Task: estimate the DFT-r2SCAN result for the (100) surface plane of IrZr₃S (space group Cmcm) (top layer IrZr3S, then IrZr3S).
Answer: Δz of surface Ir (positive away from the slab center) -0.04 Å and Δz of surface S (positive away from the slab center) 0.19 Å

Q: What does DFT-r2SCAN give for the (001) surface plane of WHfSi (space group Pnma) (top layer Hf, then Si)?
A: The Δz of surface Hf (positive away from the slab center) is -0.14 Å.